crystal & symmetry & system & theory & result \\
\hline
YAlO$_{3}$ (yttrium monoaluminate) & R$\bar{3}$c & under biaxial strain of +1.2% in the (0001) plane & HSE & calculated band gap 6.69 eV \\
Cs$_{2}$KRbCa$_{4}$Sb$_{4}$ & I4mm & under uniaxial strain of -0.5% in the [100] direction & DFT-LDA & volume 38.5 Å³ per atom \\